Task: estimate the DFT (LDA) result for a PbSnTe2(11-20) slab [R-3m, no. 166] (film thickness 11.2 Å) (remark: doubtful: the gap is so narrow that the bands may be crossed or inverted).
Answer: calculated bandgap 0.04 eV

Q: What does HSE12 give for MoMnGaC [P-3m1, no. 164]?
A: The calculated bandgap is 0.00 eV.